{"formula": "PtRhTa₂", "sg": "Cmmm", "xc": "DFT-r2SCAN", "calculated band gap with spin-orbit coupling [eV]": 0.00}
{"formula": "SrGeO₃", "sg": "P1̄", "xc": "r2SCAN shifted to the HSE06 gap", "onset of direct absorption at 1 per μm [eV]": 5.43, "calculated onset above band gap [eV]": 0.18, "onset of direct absorption at 10 per μm [eV]": 6.31, "direct absorption at 589 nm [per μm]": 0.00, "efficiency of an ideal solar cell 0.5 μm thick by direct absorption [%]": 0.0}
{"formula": "WHfNa₂O₆", "sg": "R3̄", "xc": "DFT-r2SCAN", "electrons per atom (filled shells, Hf 5d)": 1.7, "band centre from the valence band top (filled shells, Hf 5d) [eV]": -3.07, "electrons per atom (filled shells, W 5d)": 3.0, "band centre from the valence band top (filled shells, W 5d) [eV]": -4.20, "electrons per atom (filled shells, O 2p)": 5.0, "band centre from the valence band top (filled shells, O 2p) [eV]": -2.12}
{"formula": "NbOICl₂", "sg": "C2", "xc": "r2SCAN+rVV10", "electrons per atom (filled shells, Cl 3p)": 5.3, "band centre from the valence band top (filled shells, Cl 3p) [eV]": -2.93}